Computed values

Crystal & Symmetry & Theory & Volume [Å³/atom] \\
\hline
YRh$_2$Zn$_2$ & P4/mbm & r²SCAN & 16 \\
RbLiHfSe$_3$ & Cmcm & r²SCAN+rVV10 & 25 \\
Pt$_2$Ag$_3$Au$_4$ & C2/m & r²SCAN & 17 \\
Ba$_2$SrPt & Pnna & r²SCAN & 49 \\
Y$_3$Sc$_2$Ru$_2$ & C2/m & r²SCAN & 24 \\
(ClO2)NbF6 & Pmmn & r²SCAN+rVV10 & 14 \\
LaAgSi$_2$ & Cmcm & r²SCAN & 20 \\
La$_3$Ni$_7$Ge$_4$ & C2/m & r²SCAN & 17 \\
Ba$_2$ScWO$_6$ & C2/m & r²SCAN+U & 15 \\
Li$_2$VP$_2$O$_7$ & P$\bar{1}$ & r²SCAN+U & 11 \\
Na$_3$PaU$_2$S$_6$ & C2/m & r²SCAN & 23 \\
La$_3$NiSn$_3$ & C2/m & r²SCAN & 28 \\
Ac$_2$MgRhO$_6$ & P2$_1$/c & r²SCAN & 13 \\
Ca$_2$Sc$_2$Sb$_2$O & I4/mmm & r²SCAN & 23 \\
CaRhIrSi$_2$ & I$\bar{4}$m2 & r²SCAN & 17 \\
Cs2Cd3ScF12 & R-3m & r²SCAN & 19 \\